First-principles data

| crystal | symmetry | case | functional | remark | surface energy σ [J/m²] |
|---|---|---|---|---|---|
| ordered InP0.2As0.8 | I4/mmm, No. 139 | (1 0 0)-oriented surface, 7.9 Å thin film | MS0 | doubtful: it includes the strain energy of another functional's geometry | 0.52 |
| CuGeZr | Pnma, No. 62 | (0 0 1)-oriented surface, 7.3 Å thin film | HISS | doubtful: it includes the strain energy of another functional's geometry | 2.26 |
| CFe2Sc2Sn2 | C2/m, No. 12 | (0 1 0)-oriented surface, 6.7 Å thin film | r2SCAN | - | 1.50 |
| MgZn3Se3Te | R3m | (11-20) surface, 6.2 Å film | r2SCAN+D3(BJ)-ATM+SOC | doubtful: it includes the strain energy of another functional's geometry | 0.51 |
| Ca3Ge2In3Ni | P-62m, No. 189 | (10-10)-oriented surface, 12.6 Å thin film | r2SCAN+rVV10 | - | 1.13 |
| Co5Cr | C2/m, No. 12 | (1 0 0)-oriented surface, 3.7 Å thin film | r2SCAN | doubtful | 2.73 |
| MoNiTi4 | P4/mmm, No. 123 | (1 1 0)-oriented surface, 6.6 Å thin film | WC | doubtful: it includes the strain energy of another functional's geometry | 2.18 |
| LaPd2Ga | P63/mmc | (11-20) surface, 11.0 Å film | r2SCAN | - | 1.15 |
| Ni2RuY3 | P4/mmm, No. 123 | (1 0 1)-oriented surface, 12.7 Å thin film | LDA | doubtful: it includes the strain energy of another functional's geometry | 2.01 |
| TiV2 | I4/mmm | (110) surface, 10.7 Å film | r2SCAN | - | 2.37 |
| CaCuSb | P63/mmc, No. 194 | (11-20)-oriented surface, 8.8 Å thin film | HSE03+SOC | doubtful: it includes the strain energy of another functional's geometry | 0.85 |
| MgN2Zn2 | P-3m1, No. 164 | (10-11)-oriented surface, 10.2 Å thin film | HSE06 | - | 1.01 |
| MnNb2Pd | P4/mmm, No. 123 | (1 1 0)-oriented surface, 4.1 Å thin film | PET-OMat-S (machine-learned potential) | - | 1.84 |
| CoIr8Rh2 | C2/m, No. 12 | (0 0 1)-oriented surface, 5.8 Å thin film | MACE-MPA-0 (machine-learned potential) | - | 2.86 |
| AuSbSe3Sr | P21/m, No. 11 | (0 1 0)-oriented surface, 6.0 Å thin film | rMS-RPBEl | doubtful: it includes the strain energy of another functional's geometry | 0.32 |
| ClH2LuO2 | P21/m, No. 11 | (0 1 0)-oriented surface, 6.9 Å thin film | optB88-vdW | doubtful: it includes the strain energy of another functional's geometry | 0.76 |